We ran vdW-DF3-opt1 on Kr (krypton) (Fm-3m, cubic) and found that its energy relative to hcp is 0.05 meV atom⁻¹.